Calculated properties

Compound; Symmetry; Functional; Average Bader charge of Ho [e]; Average Bader charge of O [e]; Average Bader charge of S [e]
Ho2O2S; P-3m1; r²SCAN; 2.11; -1.41; -1.40